* the gas-phase dissociative ionization e⁻ + HfCp2(NH2) → HfCp(NH2)⁺ + Cp + 2 e⁻: ωB97M-V//ωB97X-D3(BJ) (remark: not checked against measurements) thermochemical threshold E_th(0 K) 10.63 eV
* gas-phase dissociative electron attachment e⁻ + Ge(vinyl)4 → Ge(vinyl)3 + C2H3⁻: ωB97M-V//ωB97X-D3(BJ) (remark: not checked against measurements) thermochemical threshold E_th(0 K) 2.96 eV
* reaction SiH₂I₂(g) + e⁻ → SiHI₂(g) + H⁻(g): r2SCAN-D4//ωB97X-D3(BJ) (remark: not checked against measurements) thermochemical threshold E_th(0 K) 2.79 eV
* SeO₂⁺ + Cl + 2e⁻ channel in electron ionization of gaseous SeO₂Cl: B2GP-PLYP-D3(BJ)//ωB97X-D3(BJ) (remark: not checked against measurements) thermochemical threshold E_th(0 K) 12.25 eV
* reaction IrH₂Cl₂(g) + e⁻ → IrHCl₂(g) + H⁻(g): ωB97M-V//ωB97X-D3(BJ) (remark: not checked against measurements) thermochemical threshold E_th(0 K) 1.94 eV
* reaction SiClBrI₂(g) + e⁻ → SiClBrI(g) + I⁻(g): PBE0-D3(BJ)//ωB97X-D3(BJ) (remark: not checked against measurements) thermochemical threshold E_th(0 K) -0.06 eV
* the gas-phase ion-pair formation e⁻ + GeMe2(SiH3) → GeMe2⁺ + SiH3⁻ + e⁻: PBE0-D3(BJ)//ωB97X-D3(BJ) (remark: not checked against measurements) thermochemical threshold E_th(0 K) 8.42 eV
* gas-phase ion-pair formation e⁻ + SiMe(OEt) → Si(OEt)⁺ + CH3⁻ + e⁻: CCSD(T)//ωB97X-D3(BJ) (remark: not checked against measurements) thermochemical threshold E_th(0 K) 9.17 eV
* PO₂⁺ + I + 2e⁻ channel in electron ionization of gaseous PO₂I: B2GP-PLYP-D3(BJ)//ωB97X-D3(BJ) (remark: not checked against measurements) thermochemical threshold E_th(0 K) 12.88 eV
* the gas-phase dissociative ionization e⁻ + SnH(vinyl) → Sn(vinyl)⁺ + H + 2 e⁻: CCSD(T)//ωB97X-D3(BJ) (remark: not checked against measurements) thermochemical threshold E_th(0 K) 9.36 eV
* gas-phase dissociative electron attachment e⁻ + CF2=C=CF2 → C3F3 + F⁻, parent molecule: tetrafluoroallene: B2GP-PLYP-D3(BJ)//ωB97X-D3(BJ) (remark: not checked against measurements) thermochemical threshold E_th(0 K) 1.69 eV
* appearance of Cl⁺ from gaseous CrOCl under electron impact (co-products: CrO + 2 e⁻): PBE0-D3(BJ)//ωB97X-D3(BJ) (remark: not checked against measurements) thermochemical threshold E_th(0 K) 17.23 eV
* gas-phase ion-pair dissociation e⁻ + WHCl₃ → WCl₃⁺ + H⁻ + e⁻: PBE0-D3(BJ)//ωB97X-D3(BJ) (remark: not checked against measurements; a ground state's spin is unsure) thermochemical threshold E_th(0 K) 10.37 eV
* reaction IrOCl₂(g) + e⁻ → IrCl₂(g) + O⁻(g): PBE0-D3(BJ)//ωB97X-D3(BJ) (remark: not checked against measurements) thermochemical threshold E_th(0 K) 2.86 eV
* gas-phase dissociative ionization e⁻ + Zr(OMe)4(OH2) → Zr(OMe)4 + H2O⁺ + 2 e⁻: PBE0-D3(BJ)//ωB97X-D3(BJ) (remark: not checked against measurements) thermochemical threshold E_th(0 K) 12.75 eV
* gas-phase dissociative electron attachment e⁻ + BF3(py) → BF2(py)⁻ + F, py: pyridine: B2GP-PLYP-D3(BJ)//ωB97X-D3(BJ) (remark: not checked against measurements) thermochemical threshold E_th(0 K) 5.36 eV
* ionizing electron–Nb(SiH₃)Cl₄ collision producing NbCl₄ + SiH₃⁺ + 2e in the gas phase: r2SCAN-D4//ωB97X-D3(BJ) (remark: not checked against measurements) thermochemical threshold E_th(0 K) 9.71 eV
* appearance of Br⁺ from gaseous AsCl₂Br under electron impact (co-products: AsCl₂ + 2 e⁻): r2SCAN-D4//ωB97X-D3(BJ) (remark: not checked against measurements) thermochemical threshold E_th(0 K) 14.45 eV
* the gas-phase dissociative electron attachment e⁻ + SiH2(iPr) → SiH2 + iPr⁻: ωB97M-V//ωB97X-D3(BJ) (remark: not checked against measurements) thermochemical threshold E_th(0 K) 2.60 eV
* the gas-phase dissociative electron attachment e⁻ + BCl(NH2) → B(NH2) + Cl⁻: r2SCAN-D4//ωB97X-D3(BJ) (remark: not checked against measurements) thermochemical threshold E_th(0 K) 0.58 eV
* VBr₂⁺ + Br + 2e⁻ channel in electron ionization of gaseous VBr₃: r2SCAN-D4//ωB97X-D3(BJ) (remark: not checked against measurements) thermochemical threshold E_th(0 K) 11.72 eV
* gas-phase dissociative electron attachment e⁻ + BH(OMe)2 → B(OMe)2⁻ + H: r2SCAN-D4//ωB97X-D3(BJ) (remark: not checked against measurements) thermochemical threshold E_th(0 K) 4.06 eV
* IrO(OH)⁻ formation by electron attachment to gas-phase IrO₂(OH) with loss of a neutral oxygen atom: PBE0-D3(BJ)//ωB97X-D3(BJ) (remark: not checked against measurements) thermochemical threshold E_th(0 K) 2.55 eV
* the gas-phase dissociative ionization e⁻ + CF3OO → CF3⁺ + O2 + 2 e⁻, parent molecule: trifluoromethylperoxyl radical: ωB97M-V//ωB97X-D3(BJ) (remark: not checked against measurements) thermochemical threshold E_th(0 K) 10.64 eV